Compound & Case & Functional & Mass-weighted structural difference ΔQ = (Σ m$_i$ ΔR_i²)^½ between charge states 0 and -1 [amu^½ Å] & Largest shift in atomic position between the relaxed 0 and -1 charge states [angstrom] \\
\hline
4H-SiC & C vacancy complexed with P substituting for Si, hk pair with h on the Si sublattice and k on the C sublattice, net magnetic moment 1 μB when the charge is 0 and 0 μB when it is -1 & HSE06 & 2.13 & 0.29 \\